When FeTaTe4 in Pmn2_1 is calculated with r²SCAN+rVV10, the electronic DOS at the Fermi energy is 0.29 per eV per atom.
We ran r²SCAN on RhZn2Ge2 in C2/m and found that its electronic DOS at the Fermi energy is 0.28 per eV per atom.
We ran r²SCAN on La2YPt4Ge3 in P-4m2 and found that its electronic DOS at the Fermi energy is 0.68 per eV per atom.
We ran r²SCAN on Ca3Ag3Zn8 in Immm and found that its electronic DOS at the Fermi energy is 0.39 per eV per atom.
When PtAu2Ga2Sn2 in C2/m is calculated with r²SCAN, the electronic DOS at the Fermi energy is 0.36 per eV per atom.
When LaPtAl11 in C2/m is calculated with r²SCAN, the electronic DOS at the Fermi energy is 0.41 per eV per atom.
When La3IrIn3Sn2 in P-62m is calculated with r²SCAN, the electronic DOS at the Fermi energy is 0.26 per eV per atom.
When Hf4CoGa in P4/mcc is calculated with r²SCAN, the electronic DOS at the Fermi energy is 1.17 per eV per atom.
When Sc2ZrIr9 in P4/mmm is calculated with r²SCAN, the electronic DOS at the Fermi energy is 1.04 per eV per atom.
We ran r²SCAN on TiCo4Ga in F-43m and found that its electronic DOS at the Fermi energy is 1.36 per eV per atom.
We ran r²SCAN on PdAg in I41/amd and found that its electronic DOS at the Fermi energy is 0.27 per eV per atom.
We ran r²SCAN on LaPt2Ga in Pnma and found that its electronic DOS at the Fermi energy is 0.38 per eV per atom.